DFT results

When the reaction Si-O + HBr → Si-Br + H-O of one molecule with one Si-O bond in glassy SiO₂ (at one 1.62 Å bond picked for a low product, with the attacked Si bonded to 4 O, and the leaving O to 2 Si at an angle of 143° to the bond) is calculated with PBE0-D3(BJ) on r2SCAN+rVV10 geometries (remark: not checked against measurements; a learned potential made the glass), the energy of the molecule beside the bond before it reacts (relative to the free gas and the empty glass) is -0.33 eV.

We ran r2SCAN+rVV10 on the reaction B-N + H2O → B-OH + H-N of one molecule with one B-N bond in SiBCN (amorphous, 8 at% H, model formula Si₂₈B₂₄N₅₄C₈H₁₀) (at one 1.46 Å bond picked for a low transition state, with the attacked B bonded to 2 N and 1 C, and the leaving N to 1 B and 2 Si at angles of 109° and 114° to the bond) (remark: not checked against measurements; the glass is a bond-switching model; this glass's gap and easiest reactions may be those of defects) and found that its energy of the molecule beside the bond before it reacts (relative to the free gas and the empty glass) is -0.78 eV.

When the reaction P=O + HF → P(F)-OH of one molecule with one P=O bond in borophosphosilicate glass with three B and two P to 14 Si (modelled as Si28B6P4O75) (at one 1.45 Å bond picked for a low transition state, with the attacked P bonded to 4 O, and the double bond's O to 1 P) is calculated with r2SCAN+rVV10 (remark: not checked against measurements; the glass is a bond-switching model), the energy of the molecule beside the bond before it reacts (relative to the free gas and the empty glass) is -0.71 eV.

When the reaction Si-O + NH3 → Si-NH2 + H-O of one molecule with one Si-O bond in glassy Si₂N₂O (at one 1.61 Å bond picked as typical, with the attacked Si bonded to 3 O and 1 N, and the leaving O to 2 Si at an angle of 122° to the bond) is calculated with r2SCAN+rVV10 (remark: not checked against measurements; a learned potential made the glass; other bonds change too), the energy of the molecule beside the bond before it reacts (relative to the free gas and the empty glass) is 0.16 eV.

We ran r2SCAN+rVV10 on the reaction Si-C + HF → Si-F + H-C of one molecule with one Si-C bond in a-SiCN:H with 39 at.% H (modeled as Si₃₆N₂₂C₂₈H₅₄) (at one 1.85 Å bond picked as typical, with the attacked Si bonded to 1 H, 1 N and 2 C, and the leaving C to 1 H and 3 Si at angles of 106°, 110° and 116° to the bond) (remark: not checked against measurements; the glass is a bond-switching model) and found that its energy of the molecule beside the bond before it reacts (relative to the free gas and the empty glass) is -0.70 eV.

When the reaction Si-Si + H2 → Si-H + H-Si of one molecule with one Si-Si bond in Si₄₀C₄₄H₆₀ model of a-SiC:H at 42 at% H (at one 2.49 Å bond picked for a low product, with the attacked Si bonded to 3 C and 1 Si, and the leaving Si to 1 H, 2 C and 1 Si at angles of 96°, 107° and 119° to the bond) is calculated with PBE0-D3(BJ) on r2SCAN+rVV10 geometries (remark: not checked against measurements; the glass is a bond-switching model), the energy of the molecule beside the bond before it reacts (relative to the free gas and the empty glass) is 0.96 eV.

We ran PBE0-D3(BJ) on r2SCAN+rVV10 geometries on the reaction Si-F + HBr → Si-Br + HF of one molecule with one Si-F bond in fluorine-doped silicate glass (SiOF) with 7 at% F (Si₃₆F₈O₆₈ supercell) (at one 1.59 Å bond picked for a low transition state, with the attacked Si bonded to 1 F and 3 O, and the leaving F to 1 Si) (remark: not checked against measurements; the glass is a bond-switching model) and found that its energy of the molecule beside the bond before it reacts (relative to the free gas and the empty glass) is -0.22 eV.

When the reaction Si-Si + HF → Si-F + H-Si of one molecule with one Si-Si bond in SiOₓ glass (x = 1.5, simulated as Si₄₄O₆₆) (at one 2.42 Å bond picked for a low transition state, with the attacked Si bonded to 2 O and 2 Si, and the leaving Si to 2 O and 2 Si at angles of 101°, 105° and 125° to the bond) is calculated with r2SCAN+rVV10 (remark: not checked against measurements; the glass is a bond-switching model), the energy of the molecule beside the bond before it reacts (relative to the free gas and the empty glass) is -0.43 eV.

When the reaction Si-O + H2O → Si-OH + H-O of one molecule with one Si-O bond in amorphous Y2Si2O7 (at one 1.62 Å bond picked for a low transition state, with the attacked Si bonded to 4 O, and the leaving O to 1 Si and 2 Y at angles of 94° and 126° to the bond) is calculated with PBE0-D3(BJ) on r2SCAN+rVV10 geometries (remark: not checked against measurements; a learned potential made the glass; other bonds change too; the search is unsure in glasses with a metal), the energy of the molecule beside the bond before it reacts (relative to the free gas and the empty glass) is -1.04 eV.

We ran PBE0-D3(BJ) on r2SCAN+rVV10 geometries on the reaction Si-N + H2O → Si-OH + H-N of one molecule with one Si-N bond in glassy Hf₂Si₂O₅N₂ (at one 1.69 Å bond picked as typical, with the attacked Si bonded to 3 O and 1 N, and the leaving N to 2 Si and 1 Hf at angles of 121° and 139° to the bond) (remark: not checked against measurements; a learned potential made the glass; other bonds change too; the search is unsure in glasses with a metal) and found that its energy of the molecule beside the bond before it reacts (relative to the free gas and the empty glass) is -0.26 eV.

We ran r2SCAN+rVV10 on the reaction Ti-O + H2O → Ti-OH + H-O of one molecule with one Ti-O bond in glassy TiO₂ (at one 1.82 Å bond picked for a low product, with the attacked Ti bonded to 5 O, and the leaving O to 2 Ti at an angle of 146° to the bond) (remark: not checked against measurements; a learned potential made the glass; other bonds change too; the search is unsure in glasses with a metal) and found that its energy of the molecule beside the bond before it reacts (relative to the free gas and the empty glass) is 0.23 eV.

When the reaction Si-O + NH3 → Si-NH2 + H-O of one molecule with one Si-O bond in organosilicate glass (SiCOH) with one methyl group to three Si (modelled as Si30C10O55H30) (at one 1.61 Å bond picked as typical, with the attacked Si bonded to 4 O, and the leaving O to 2 Si at an angle of 132° to the bond) is calculated with r2SCAN on r2SCAN+rVV10 geometries (remark: not checked against measurements; the glass is a bond-switching model), the energy of the molecule beside the bond before it reacts (relative to the free gas and the empty glass) is -0.17 eV.

When the reaction Si-O + H2S → Si-SH + H-O of one molecule with one Si-O bond in organosilicate glass (SiCOH) with CH3/Si = 2/3 (Si₂₇C₁₈O₄₅H₅₄ model) (at one 1.63 Å bond picked for a low transition state, with the attacked Si bonded to 3 O and 1 C, and the leaving O to 2 Si at an angle of 140° to the bond) is calculated with r2SCAN+rVV10 (remark: not checked against measurements; the glass is a bond-switching model), the energy of the molecule beside the bond before it reacts (relative to the free gas and the empty glass) is -0.42 eV.

When the reaction Si-OH + H2O → Si-OH + H2O of one molecule with one Si-OH bond in amorphous SiO2 with one OH group to six Si (modelled as Si36O75H6) (at one 1.61 Å bond picked for a low transition state, with the attacked Si bonded to 4 O, and the leaving O to 1 H and 1 Si at an angle of 120° to the bond) is calculated with r2SCAN+rVV10 (remark: not checked against measurements; the glass is a bond-switching model), the energy of the molecule beside the bond before it reacts (relative to the free gas and the empty glass) is -0.84 eV.

When the reaction Si-CH3 + H2O → Si-OH + CH4 of one molecule with one Si-CH3 bond in organosilicate glass (SiCOH) with one methyl group to each Si (modelled as Si22C22O33H66) (at one 1.84 Å bond picked as typical, with the attacked Si bonded to 3 O and 1 C, and the leaving C to 3 H and 1 Si at angles of 109°, 112° and 112° to the bond) is calculated with r2SCAN+rVV10 (remark: not checked against measurements; the glass is a bond-switching model), the energy of the molecule beside the bond before it reacts (relative to the free gas and the empty glass) is -0.30 eV.

When the reaction Si-H + H2S → Si-SH + H2 of one molecule with one Si-H bond in SiN:H (amorphous, H content 20 at.%, model Si₄₄N₆₂H₂₆) (at one 1.47 Å bond picked for a low transition state, with the attacked Si bonded to 1 H and 3 N, and the leaving H to 1 Si) is calculated with PBE0-D3(BJ) on r2SCAN+rVV10 geometries (remark: not checked against measurements; the glass is a bond-switching model), the energy of the molecule beside the bond before it reacts (relative to the free gas and the empty glass) is -0.80 eV.

We ran r2SCAN on r2SCAN+rVV10 geometries on the reaction Si-O + HBr → Si-Br + H-O of one molecule with one Si-O bond in organosilicate glass (SiCOH) with CH2 as a quarter of its bridges (modelled as Si32C16O48H32) (at one 1.62 Å bond picked as typical, with the attacked Si bonded to 4 O, and the leaving O to 2 Si at an angle of 136° to the bond) (remark: not checked against measurements; the glass is a bond-switching model) and found that its energy of the molecule beside the bond before it reacts (relative to the free gas and the empty glass) is 0.65 eV.

When the reaction Zr-O + H2 → Zr-H + H-O of one molecule with one Zr-O bond in amorphous ZrO2 (at one 2.12 Å bond picked as typical, with the attacked Zr bonded to 7 O, and the leaving O to 3 Zr at angles of 107° and 108° to the bond) is calculated with r2SCAN on r2SCAN+rVV10 geometries (remark: not checked against measurements; a learned potential made the glass; the search is unsure in glasses with a metal), the energy of the molecule beside the bond before it reacts (relative to the free gas and the empty glass) is 1.36 eV.

When the reaction Si-H + H2O → Si-OH + H2 of one molecule with one Si-H bond in a-SiCN:H with 21 at.% H (modeled as Si₄₆N₃₂C₂₆H₂₈) (at one 1.49 Å bond picked for a low transition state, with the attacked Si bonded to 1 H, 1 N and 2 C, and the leaving H to 1 Si) is calculated with r2SCAN+rVV10 (remark: not checked against measurements; the glass is a bond-switching model; this glass's gap and easiest reactions may be those of defects), the energy of the molecule beside the bond before it reacts (relative to the free gas and the empty glass) is -0.86 eV.

We ran r2SCAN on r2SCAN+rVV10 geometries on the reaction In-O + H2O → In-OH + H-O of one molecule with one In-O bond in amorphous InGaZnO4 (at one 2.13 Å bond picked for a low transition state, with the attacked In bonded to 5 O, and the leaving O to 1 Ga and 2 In at angles of 94° and 120° to the bond) (remark: not checked against measurements; a learned potential made the glass; other bonds change too; the search is unsure in glasses with a metal) and found that its energy of the molecule beside the bond before it reacts (relative to the free gas and the empty glass) is -0.53 eV.

We ran PBE0-D3(BJ) on r2SCAN+rVV10 geometries on the reaction P-O + HCl → P-Cl + H-O of one molecule with one P-O bond in phosphosilicate glass (PSG) with P:Si = 1:8 (Si₃₂P₄O₇₄ model) (at one 1.56 Å bond picked as typical, with the attacked P bonded to 4 O, and the leaving O to 1 P and 1 Si at an angle of 144° to the bond) (remark: not checked against measurements; the glass is a bond-switching model) and found that its energy of the molecule beside the bond before it reacts (relative to the free gas and the empty glass) is -0.45 eV.

We ran r2SCAN on r2SCAN+rVV10 geometries on the reaction Si-N + HF → Si-F + H-N of one molecule with one Si-N bond in SiOCN (amorphous, 11 at% H, model formula Si₄₀O₄₀N₁₈C₁₀H₁₄) (at one 1.73 Å bond picked for a low transition state, with the attacked Si bonded to 2 O, 1 N and 1 C, and the leaving N to 3 Si at angles of 107° and 135° to the bond) (remark: not checked against measurements; the glass is a bond-switching model) and found that its energy of the molecule beside the bond before it reacts (relative to the free gas and the empty glass) is -0.50 eV.

We ran rev-vdW-DF2 on r2SCAN+rVV10 geometries on the reaction Si-N + HF → Si-F + H-N of one molecule with one Si-N bond in glassy Si₄O₅N₂ (at one 1.84 Å bond picked for a low product, with the attacked Si bonded to 3 O and 1 N, and the leaving N to 3 Si at angles of 110° and 142° to the bond) (remark: not checked against measurements; a learned potential made the glass) and found that its energy of the molecule beside the bond before it reacts (relative to the free gas and the empty glass) is -0.02 eV.

We ran r2SCAN+rVV10 on the reaction Al-O + H2O → Al-OH + H-O of one molecule with one Al-O bond in glassy Al₃O₃N (at one 1.74 Å bond picked for a low transition state, with the attacked Al bonded to 3 O and 1 N, and the leaving O to 3 Al at angles of 117° and 126° to the bond) (remark: not checked against measurements; a learned potential made the glass; other bonds change too; the search is unsure in glasses with a metal) and found that its energy of the molecule beside the bond before it reacts (relative to the free gas and the empty glass) is -0.47 eV.